{"formula": "CaZrBi", "sg": "I4/mmm", "xc": "r2SCAN+rVV10", "colour CIELAB (L*)": 65, "colour CIELAB (a*)": 1, "colour CIELAB (b*)": -5, "colour CIELAB (C*)": 5}
{"formula": "ZnMnTeSe", "sg": "R3m", "xc": "r2SCAN+rVV10", "bulk over shear modulus": 2.74, "longitudinal sound speed [km/s]": 3.91, "transverse sound speed [km/s]": 1.94, "mean sound speed [km/s]": 2.18, "Debye temperature [K]": 217, "minimum lattice thermal conductivity [W/(m K)]": 0.49}
{"formula": "PdRh3Te8", "sg": "C2/m", "xc": "r2SCAN+rVV10", "permittivity at 633 nm (ε1)": -2.5, "permittivity at 633 nm (ε2)": 22}
{"formula": "Pb2HgS2I2", "sg": "C2/m", "xc": "r2SCAN+rVV10", "electron density of states mass [m_e]": 0.63, "effective density of conduction states at 300 K [per cm³]": 1.2e+19, "distance to the next conduction band [eV]": 0.78, "hole mass [m_e]": 2.3, "hole density of states mass [m_e]": 5.3, "effective density of valence states at 300 K [per cm³]": 3e+20}
{"formula": "Sr4GaBi", "sg": "C2/c", "xc": "DFT-r2SCAN", "quadrupole coupling size (Bi) [MHz]": 156, "highest NQR line (Bi) [MHz]": 24.7}
{"formula": "Ca2Cu4GeSb3", "sg": "P-4m2", "xc": "DFT-r2SCAN", "mean interband ε2 from 800 to 2500 nm": 26}
{"formula": "Y2NiSi3", "sg": "Fmmm", "xc": "DFT-r2SCAN", "remark": "metallic, and in good metals electrons carry most of the heat", "bulk over shear modulus": 1.39, "longitudinal sound speed [km/s]": 6.74, "transverse sound speed [km/s]": 4.09, "mean sound speed [km/s]": 4.52, "Debye temperature [K]": 509, "minimum lattice thermal conductivity [W/(m K)]": 1.2}
{"formula": "Y2PtGe2", "sg": "P4/mbm", "xc": "DFT-r2SCAN", "formation energy [eV per atom]": -1.05}
{"formula": "BaAl2", "sg": "Imma", "xc": "DFT-r2SCAN", "interband ε2 (3 eV)": 19, "interband ε2 (5 eV)": 3.4}
{"formula": "La8CuSn2", "sg": "C2/m", "xc": "DFT-r2SCAN", "elastic constant (C46) [GPa]": 1.1}
{"formula": "CaRuRhAs2", "sg": "I-4m2", "xc": "DFT-r2SCAN", "reflectance (450 nm) [%]": 45, "reflectance (550 nm) [%]": 49, "reflectance (633 nm) [%]": 48, "reflectance (650 nm) [%]": 49}
{"formula": "Ca2Ga3Ge", "sg": "Pmm2", "xc": "DFT-r2SCAN", "interband ε2 (0.5 eV)": 10, "interband ε2 (0.75 eV)": 7.4, "interband ε2 (1 eV)": 8.3, "interband ε2 (1.25 eV)": 8.9, "interband ε2 (1.5 eV)": 6.9, "interband ε2 (2 eV)": 18}